1. HfLu₂CaO₆ (space group #2): r²SCAN heat of formation -3.71 eV per atom
2. Li6SrNiO6 (space group R-3m): GGA-PBE heat of formation -1.71 eV per atom